Simulation summary

With PBEsol at r2SCAN's lattice, we obtain for a substitutional arsenic atom paired with a substitutional carbon atom in c-silicon (q = -1, C3v) an average distance between the defect C and its 3 neighbouring Si atoms in a supercell of 64 lattice sites sampled at a single k-point of 1.885 Å.
With PBEsol at r2SCAN's lattice, we obtain for carbon on the nitrogen site in orthorhombic Si2N2O (disilicon dinitride oxide) [Cmc2_1, #36] (charge state +1, C1 symmetry) a mean separation of the defect's carbon atom from 3 neighbouring silicon atoms of 1.829 Å.
With RPBE at r2SCAN's lattice, we obtain for carbon on the nitrogen site paired with oxygen on the nitrogen site in beta-silicon nitride [P6_3/m, #176] (defect charge 0, Cs point symmetry) a mean separation of the defect's carbon atom from 3 neighbouring silicon atoms of 1.741 Å and a mean separation of the defect's oxygen atom from 2 neighbouring silicon atoms of 1.766 Å.
Calculations on C on O's site next to interstitial Na in alpha-quartz SiO2 [P3221] (charge -1, C1 symmetry) with PBEsol at r2SCAN's lattice yield a mean separation of the defect's carbon atom from 3 neighbouring silicon atoms of 1.754 Å.